Calculated properties

Re$_{2}$BeSi (rhenium beryllium silicide) (P4mm) by DFT (r2SCAN) => net magnetic moment μ 0.00 Bohr magnetons per atom
ThZrBr$_{8}$ (thorium zirconium bromide) (C2) by r2SCAN+rVV10 => formation enthalpy -1.72 eV per atom
S2 Si1 Sr1 (P2$_{1}$/m) by DFT (r2SCAN) => formation enthalpy -1.51 eV per atom
HfMoSi (hafnium molybdenum silicide) (F$\bar{4}$3m), wavelength: 633, thickness: 10 by DFT-PBE => lowest plasma energy ħω_p over all polarisations 2.70 eV, 633 nm reflectivity 76 %, negative of the ratio of the real to the imaginary part of the permittivity at 633 nm 1.12, CIELAB lightness 87, CIELAB a* -4, color coordinate b* 24
HfZrS (hafnium zirconium sulfide) (P$\bar{3}$m1) by DFT (r2SCAN) => V/N 19.9 Å^3/atom
Cd2 O6 Te1 Zn1 (I4$_{1}$/acd) by r2SCAN+rVV10 => formation enthalpy -1.39 eV per atom
ZrCu$_{3}$Si$_{2}$ (zirconium copper silicide) (P4/nmm) by DFT (r2SCAN) => V/N 14.1 Å^3/atom
SrCuH$_{3}$ (strontium copper hydride) (Pm$\bar{3}$m) by DFT (r2SCAN) => calculated band-gap energy 0.00 eV